First-principles data

[PBEsol] tetragonal La3MnSb in P4mm: lowest zone-center optical phonon frequency (negative if imaginary) = -111.5 cm^-1
[HSE06] Ca2AgAuP2 in C2/m: mixing energy relative to CaAuP and CaAgP in the P63/mmc structure = 3.981 meV per atom